Calculated properties

Calculations on gaseous pyrrole with G0W0@ωB97X-D3(BJ)//ωB97X-D3(BJ) (remark: not checked against measurements) yield a binding energy of occupied level 10 (counted from the highest, with levels of like energy grouped) of 23.0 eV, a binding energy of occupied level 11 (counted from the highest, with levels of like energy grouped) of 24.4 eV and a binding energy of occupied level 12 (counted from the highest, with levels of like energy grouped) of 29.9 eV.